We ran PBE on ordered Si₂.₂₅Ge₀.₇₅N₄ in P1 (-1.5% biaxial strain in the (100) plane) (remark: without LO-TO splitting) and found that its top optical phonon is 1019 cm⁻¹.